Computed values

crystal & space group & system & theory & remark & result \\
\hline
V$_{2}$N & #162 & vacancy-mediated Co diffusion, V-site substitutional–vacancy pair, vacancy also on the V site & optB86b-vdW on r2SCAN geometries & the same calculation in r2SCAN missed its lab check; a lower path may be missing & Q at fixed vacancy concentration 2.16 eV \\
In-Ga-Zn oxide (amorphous, 2:2:1 metal atomic ratio) & - & In atom (bonded to 6 O; 2.90 Å from the defect) at interstitial H (charge +1; as a hydroxyl; nearest metals Ga at 2.5 Å, In at 2.7 Å, Ga at 2.8 Å, Zn at 2.8 Å and In at 2.9 Å) & r2SCAN & not checked against measurements; a learned potential made the glass; without the cell's charged background, about 0.2 eV higher per unit of positive charge; with the core hole its sign may differ & initial-state contribution to the In 1s binding energy shift from the average over In atoms in the defect-free film -0.41 eV; initial-state In 1s core-level binding energy shift relative to the same atom in the defect-free structure 0.14 eV \\
4H-SiC & - & Ga interstitial migration, path: the lowest for long-range travel within one plane, charge +3 & PBEsol & a rival form or path lies close; not checked against measurements & migration volume ΔV$_{m}$ = ∂E$_{m}$/∂P 1.6 Å^3; biaxial strain sensitivity of the activation energy for migration, (001) plane, tension positive 79 meV/%; min. dE_m/dε over orientations (uniaxial stress ∥ [100], tensile ε > 0) 3 meV/%; upper limit over orientations of the slope of hopping barrier versus tensile strain, uniaxial loading along [100] 59 meV/% \\
Pt(MeCp)(CH3)3 adsorbed on Si-terminated PtSi(011) (axes b < a < c) & - & - & r2SCAN+rVV10//rev-vdW-DF2 & the same calculation in rev-vdW-DF2 missed its lab check on binding energies & ΔG of adsorption at 200 °C and a pressure of 10 Pa, harmonic adsorbate model 0.17 eV; ΔG of adsorption at 300 °C and a pressure of 10 Pa, harmonic adsorbate model 0.46 eV; ΔG of adsorption at 400 °C and a pressure of 10 Pa, harmonic adsorbate model 0.75 eV \\
the reaction WF6(g) + 3/2 SiH3CH3(g) → W(s) + 3/2 SiF4(g) + 9/4 H2(g) + 3/2 CH3(g) & - & - & ωB97M(2) with measured sublimation enthalpies & the same calculation in ωB97M-V missed its lab check & reaction enthalpy at 298 K -2.57 eV \\
ZnGaInO$_{4}$ & #10 & Si-for-Ga substitution complexed with a N-for-O substitution (Si$_{\mathrm{Ga}}$–N$_{\mathrm{O}}$), Ga and Zn ordered in rows, charge +1, spin 1/2, on the O site with 2 Ga and 2 Zn at a mean 2.03 Å, about C1 symmetry, nucleus: In with 6 O at 2.13 to 2.28 Å, 3.26 Å from the atom with the most spin & PBEsol on HSE06 geometries & the isotropic part lacks core polarization & ¹¹⁵In isotropic hyperfine constant -8.54 MHz; ¹¹⁵In anisotropic HF coupling A$_{aniso}$ (A∥ = A$_{iso}$ + 2A_aniso) -0.02 MHz \\
In-Ga-Zn oxide (amorphous, 1:3:6 metal atomic ratio) & - & Zn atom (neighbours O at 1.91, 2.04 and 2.08 Å; nearest metal Zn at 2.58 Å; 2.01 Å from the defect) with the most spin in its sphere at an O vacancy holding one H (charge 0; as H on metal; the missing O was bonded to 4 Zn; nearest metals Zn at 2.0 Å, Zn at 2.0 Å, Zn at 2.0 Å, Zn at 2.2 Å and Zn at 3.2 Å) & HSE06 on r2SCAN geometries & not checked against measurements; a learned potential made the glass; it may ionize in a larger cell; the isotropic part lacks core polarization; this form is never the stable one in HSE06 & isotropic part of the ⁶⁷Zn hyperfine interaction 430 MHz; smallest-magnitude principal component of the zinc-67 hyperfine interaction 418 MHz; ⁶⁷Zn hyperfine principal value (intermediate in magnitude) 419 MHz; ⁶⁷Zn hyperfine tensor eigenvalue of greatest magnitude 453 MHz \\
the gas-phase dissociation Ni(CO)2 → Ni(CO) + CO & - & - & B2GP-PLYP-D3(BJ)//ωB97X-D3(BJ) & not checked against measurements & bond dissociation energy D_0 2.08 eV \\
reaction MoHCp2* → MoH(Cp)* + (Cp)* on Mo(321) & - & - & rev-vdW-DF2 & this method puts whole depositions too far uphill & ΔE$_{rxn}$ (species adsorbed separately) -0.72 eV \\
reaction Rh(cod)(Cp)* → Rh(cyclo[CCHCHCHCH])(cod)* + H* on Rh(111) precovered with 1.3 (Cp) per nm² & - & 1.57 nm² cell, cod: 1,5-cyclooctadiene & harmonic transition-state theory on optB88-vdW//rev-vdW-DF2 & the same calculation in rev-vdW-DF2 missed its lab check on clean surfaces' barriers; any barrier to entering the layer is left out; may be too fast, as any rise to the separated fragments isn't counted & log10 of the reactive sticking coefficient at 300 °C, neglecting site blocking by the layer 0.0 \\
vacancy-compensated Yb-doped Pca2₁ ZrO$_{2}$, Yb on 6.25% of cation sites and vacancies on 1.56% of O sites & - & zero external stress, one special quasi-random Zr$_{30}$Yb$_{2}$O$_{63}$ cell, domain-wall-free switching with interchange of the spacer and polar layers & r2SCAN+rVV10 & - & mean anion displacement relative to the cations 0.530 Å; path-averaged dynamical charge of the anion -1.97 e \\
NBN adsorbed on the Ru(0001) surface & - & - & rev-vdW-DF2 & this method missed its lab check & ΔE$_{f}$ (vs. NH$_{3}$(g), BH$_{3}$(g), H$_{2}$(g)) -1.18 eV \\
Ti monovacancy in a-Ti$_{42}$Si$_{8}$N$_{50}$ & - & site average & RPBE on r2SCAN geometries & not checked against measurements; a learned potential made the glass; other atoms move most in some hops; sites were chosen for an easy hop of the host's atom & energy barrier for a neighboring Ti atom to hop into the vacancy 0.94 eV \\
Mo(CO)6 adsorbed on Si(100)-(2×1), with one OH and one H on each dimer, and every OH on the same side of the row & - & coverage 0.85 per nm², intact & CCSD(T)-corrected RPA+rSE//r2SCAN+rVV10 & not checked against measurements & binding energy to the surface (negative if bound) -0.46 eV \\
hydrogen–krypton neutral-atom pair in isolation & - & lowest potential curve found, separated-atom asymptote set to zero & scalar-relativistic r2SCAN & not checked against measurements & interatomic potential at 0.25 Å 468.6 eV; interatomic potential at 0.3 Å 314.5 eV; interatomic potential at 0.35 Å 223.5 eV; interatomic potential at 0.4 Å 165.4 eV; interatomic potential at 0.45 Å 125.4 eV; interatomic potential at 0.5 Å 96.41 eV \\
interstitial H near the interface of amorphous Al2O3 on amorphous InGaZn4O7 & - & 1.7 Å into the amorphous InGaZn4O7 from interface 2, bonded to 1 O at charge +1, bonded to 2 Zn at charge -1 & r2SCAN & one site in one model; one charge is only metastable; its depth differs with its charge; the same calculation in HSE06 missed its lab check & (+1/0) charge transition level above the VBM of amorphous InGaZn$_{4}$O$_{7}$ 4.16 eV; (+1/-1) charge transition level above the VBM of amorphous InGaZn$_{4}$O$_{7}$ 2.44 eV \\